orthorhombic FeCa2BaO5 [Immm, #71] by DFT-PBEsol (remark: doubtful) => volume 12.9 Å³/atom
monoclinic GaAgSSe [C2/m, #12], using the InGaSSe cell parameters by rVV10 => density of states N(E) averaged over approximately EF ± 0.2 eV 0.523 states/eV per atom
tetragonal Cu2BeSiTe4 [I-42m, #121] by PET-OMAD-S (machine-learned potential) => lowest optical phonon frequency at Γ (imaginary shown as negative) 68.77 cm^-1
tetragonal Ca4AsSeSCl [I-4m2, #119] by DFT-PBEsol (remark: doubtful) => static k value 13.2
B2 AlRh, -2% equibiaxial strain in (110) by PBEsol+DMFT => highest long-lived on-site d-electron moment in the paramagnetic (PM) phase 0.020 μB, largest unscreened (instantaneous) d-shell local moment 1.113 μB, QP mass enhancement 1.068
tetragonal BiBa2Rb2Sb [P-4m2, #115] by PET-MAD-S 1.6 (machine-learned potential) => compression modulus 17 GPa
cubic NiCo3Si8 [Pm-3m, #221] by DFT-HSE06 => calculated band gap 0.00 eV
RbAgTiF6 [P312] by DFT-HSE06 => volume 19.5 Å³/atom
trigonal Al2GaAs2Sb [P3m1, #156] by r2SCAN+rVV10 => calculated band gap 0.31 eV
NaICl2 [P63/mmc] by PBEsol+D3(BJ) => second-order elastic constant C44 -4.93 GPa
tetragonal Ga3BP4 [P-4m2, #115] by DFT-HSE06 => calculated band gap 1.44 eV
orthorhombic LaKGe2O6 [Imm2, #44] by DFT-HSE06 => calculated minimum vertical band gap 2.248 eV
SrY2F8 [C2/m], -1% uniaxial strain along [001] by PET-MAD-S 1.6 (machine-learned potential) => volume 13.1 Å³/atom
Au4Si [I-42m] by DFT-r2SCAN => formation energy per atom -0.02 eV/atom
SrThBr6 [C2/m], on the lattice of CaThBr6 by DD-RSH-CAM => calculated minimum vertical band gap 6.378 eV
hexagonal CoB2 [P63/mmc, #194] by PET-MAD-S 1.6 (machine-learned potential) => lowest optical phonon frequency at Γ (imaginary shown as negative) 242.4 cm^-1
trigonal ZnBa2H6 [P-3m1, #164], +2.4% equibiaxial strain in (0001) by PBEsol+D3(BJ) => calculated minimum vertical band gap 1.309 eV
triclinic AuCaF5 [P-1, #2], (001) in-plane biaxial strain of +1%, no out-of-plane cell relaxation by DD-RSH-CAM => calculated minimum vertical band gap 8.938 eV
orthorhombic Sn2HgPbSe4 [Pmmm, #47] by MACE-MPA-0 (machine-learned potential) => formation energy per atom -0.38 eV/atom
epsilon-Cu3Sn [Pmmn], +4.5% shear strain between [010] and [100] by DFT-HSE06 => calculated band gap 0.00 eV; vs experiment: unstrained Cu3Sn (phase not stated): band gap 0 eV (a metal, no gap)
inverse spinel Fe3O4, under 10 GPa pressure by DFT-r2SCAN => density of states N(E) averaged over approximately EF ± 0.4 eV 0.438 states/eV per atom, near-EF spin polarization -99.37 %
ZrS3 [P21/m], +2% uniaxial strain along [100], other dimensions held by DFT (LDA) => calculated band gap 0.88 eV; vs experiment: unstrained ZrS3 (ZrSe3 type, P21/m): optical gap 2.2 eV (optical absorption)
tetragonal AlAgSe2 [P42/m, #84] by DFT-r2SCAN (remark: doubtful) => lattice thermal conductivity at 300 K, averaged over x, y and z 2.340 W m⁻¹ K⁻¹, phonon thermal conductivity perpendicular to the c-axis at 300 K 1.185 W m⁻¹ K⁻¹, lattice thermal conductivity κL along c at 300 K 4.648 W m⁻¹ K⁻¹, isotropic average of the lattice thermal conductivity tensor at 300 K in the absence of isotopic disorder 2.385 W m⁻¹ K⁻¹
orthorhombic CsPbBr3 [Pnma] by r2SCAN+rVV10+SOC => formation energy per atom -1.63 eV/atom